Calculated properties

Within r2SCAN meta-GGA, hexagonal Nb2RuTi3 (P63/mmc) is found to have a density of states within about 0.4 eV of the Fermi level of 0.761 states/eV per atom, a shear modulus (Hill average) of 71.63 GPa, a Young's modulus (Hill average) of 188.2 GPa, an elastic constant C11 of 263.6 GPa, an elastic constant C12 of 98.92 GPa and an elastic constant C13 of 129.6 GPa.
Within r2SCAN meta-GGA, trigonal Mn4S3Se (P3m1) (lattice parameters set to Cd4S3Se values) is found to have a largest spin moment on one atom of 4.532 μB.